Computed values

[PBE] AsFe2SbO6 (No. 160), neutral missing O atom (v_O) (2-fold site), 30-atom simulation cell, with respect to the elemental phases: ΔE_f = 3.15 eV
[PBE] zinc-blende InAs (F-43m), neutral Cu interstitial, 32-atom cell, In-rich (remark: doubtful): ΔE_f = 1.17 eV
[r2SCAN] Al2AsPO8 (No. 16), neutral O self-interstitial (O_i), 24-atom simulation cell, with respect to the elemental phases (remark: doubtful: it includes the strain energy of another functional's geometry): ΔE_f = 0.96 eV
[PBEsol] strontium phosphide Sr3P4 (No. 1), neutral missing Sr atom (v_Sr) (site 2 of 2), supercell of 28 atoms, under phosphorus-rich conditions: ΔE_f = 2.00 eV
[SevenNet-l3i5+D3(BJ) (machine-learned potential)] BiSbTe2 (No. 156), neutral missing Bi atom (v_Bi) (site 1 of 3), 36-atom simulation cell, with respect to the elemental phases: ΔE_f = 1.22 eV
[PBE] tantalum tungsten silicide TaW2Si6 (No. 69), neutral missing W atom (v_W), 27-atom simulation cell, with respect to the elemental phases: ΔE_f = 3.70 eV
[r2SCAN] In4AlPAs4 (Cm), neutral Al interstitial, 30-atom cell, from the pure elements (remark: doubtful: it includes the strain energy of another functional's geometry): ΔE_f = 2.95 eV
[PBE] Pb2SnS2Te (No. 156), neutral S on the Sn site (S_Sn), 24-atom simulation cell, with respect to the elemental phases: ΔE_f = 1.77 eV
[RPBE] WMoRu6 intermetallic (No. 187), neutral missing Ru atom (v_Ru) (site 2 of 2), 24-atom simulation cell, with respect to the elemental phases (remark: doubtful: it includes the strain energy of another functional's geometry): ΔE_f = 2.61 eV
[PBE] indium gallium arsenide In3Ga4As7 (No. 8), neutral Ga on the In site (Ga_In) (site 2 of 3), 42-atom simulation cell, with respect to the elemental phases: ΔE_f = -0.31 eV
[PET-OMat-S (machine-learned potential)] InAlPAs (No. 25), neutral As on the P site (As_P), 32-atom simulation cell, with respect to the elemental phases: ΔE_f = 0.14 eV
[PBEsol] gold lead phosphide Au2PbP2 (No. 63), neutral missing Au atom (v_Au) (2-fold site), 30-atom simulation cell, with respect to the elemental phases: ΔE_f = 1.07 eV
[WC] lead titanium tin oxide Pb2TiSnO6 (No. 38), neutral missing O atom (v_O) (site 4 of 5), 30-atom simulation cell, with respect to the elemental phases (remark: doubtful: it includes the strain energy of another functional's geometry): ΔE_f = 3.00 eV
[PBE] calcite-type GaBO3, neutral missing Ga atom (v_Ga), 40-atom simulation cell, with respect to the elemental phases (remark: doubtful: it includes the strain energy of another functional's geometry): ΔE_f = 9.75 eV
[PET-OMat-S (machine-learned potential)] In6P5As (No. 21), neutral missing P atom (v_P) (site 2 of 3), 24-atom simulation cell, with respect to the elemental phases: ΔE_f = 2.13 eV
[PBE+D3(BJ)] Au3Mg2 intermetallic (No. 164), neutral missing Mg atom (v_Mg), supercell of 30 atoms, under magnesium-rich conditions (remark: doubtful: it includes the strain energy of another functional's geometry): ΔE_f = 2.24 eV
[MACE-MPA-0+D3(BJ) (machine-learned potential)] MoSSe (No. 156), neutral missing Se atom (v_Se) (site 1 of 4), 36-atom simulation cell, with respect to the elemental phases: ΔE_f = 2.63 eV
[PBEsol] HfZrC2 (R-3m), neutral C vacancy, 28-atom cell, from the pure elements: ΔE_f = 1.29 eV
[LAK] tungsten molybdenum nitride WMoN2 (No. 187), neutral missing W atom (v_W), 36-atom simulation cell, with respect to the elemental phases (remark: doubtful: it includes the strain energy of another functional's geometry): ΔE_f = -2.44 eV
[PBE] indium phosphide InP, neutral missing In atom (v_In), supercell of 32 atoms, under phosphorus-rich conditions: ΔE_f = 3.79 eV
[SevenNet-0 (machine-learned potential)] ScV2N2Br (P-6m2), neutral N vacancy, 24-atom cell, from the pure elements: ΔE_f = 3.28 eV
[PBEsol] MnP-type FeP, neutral missing Fe atom (v_Fe), supercell of 32 atoms, under iron-rich conditions: ΔE_f = 1.89 eV
[PET-OMAD-S (machine-learned potential)] TaNbCN (No. 160), neutral missing Nb atom (v_Nb), 28-atom simulation cell, with respect to the elemental phases: ΔE_f = 2.50 eV
[PET-OMat-S (machine-learned potential)] sodium silver bismuth sulfide Na2AgBi3S6 (No. 2), neutral Ag on the Na site (Ag_Na), 24-atom simulation cell, with respect to the elemental phases: ΔE_f = 2.12 eV